DFT results

formula, case, functional, remark, result
amorphous oxide with a metal composition of In:Ga:Zn = 4:1:1, nearest metal to an H on metal at interstitial H (charge -1), r2SCAN ΔSCF, not checked against measurements; a learned potential made the glass; some sites aren't minima in HSE06; some sites include a lasting rearrangement of the glass; most sites probably have a lower form, 1-sigma scatter of the In 3d core-electron binding energy shift (ΔCEBE) across 15 sites where the atom concerned is indium 0.18 eV
amorphous oxide with a metal composition of In:Ga:Zn = 2:1:2, metal with a share of the trapped electrons at interstitial H (charge -1; with two electrons trapped on metals), LAK ΔSCF on r2SCAN geometries, not checked against measurements; a learned potential made the glass; most sites may ionize in a larger cell; some sites aren't minima in HSE06; most sites include a lasting rearrangement of the glass; most sites are probably less stable than at charge +1, 1-sigma scatter of the In 3d core-electron binding energy shift (ΔCEBE) across 34 sites where the atom concerned is indium 0.26 eV